DFT results

1. Cu2ZnGeTe2S2 (Pmn21): r²SCAN+rVV10 crystallographic density Dx 5.44 g/cc, energy relative to competing phases 53 meV atom⁻¹, cohesive energy 3.49 eV per atom
2. CdIn4Sb4S (I-4), (100) slab: r²SCAN+rVV10 surface energy γ 0.56 J m⁻²
3. FeB2 (Pnma): derived from AMSET without the carriers' screening of phonons (r²SCAN's bands fitted to HSE06's, with spin-orbit coupling), and from the phonons' Boltzmann equation (r²SCAN) ZT_max (p-type, T = 900 K, κph scaled from 300 K) 0.441
4. Ca2Sn3O8 (C2/m), temperature: 300, grain: 20, mass of: Sn, mass: 47.9: Boltzmann equation in PET-MAD, on a structure that the potential relaxed and DFT didn't, with Sn's mass set to 47.9 average κL at room temperature (MLIP, BTE, one element's mass modified) 11.05 W m⁻¹ K⁻¹, κL along the highest-κL direction with one element's mass modified (BTE, MLIP, 300 K) 12.85 W m⁻¹ K⁻¹, smallest principal value of the MLIP-based BTE lattice thermal conductivity tensor at room temperature with the mass of one element artificially altered 7.44 W m⁻¹ K⁻¹, lattice thermal conductivity anisotropy ratio κ_max/κ_min at room temperature (BTE, machine-learned potential, one element's mass changed) 1.73, average isotopically pure lattice thermal conductivity at room temperature (BTE, machine-learning potential, atomic mass of one element changed) 11.17 W m⁻¹ K⁻¹, average fractional linewidth Γ/ω at room temperature from the ML-potential phonon BTE with a fictitious mass for one atomic species 1.20 %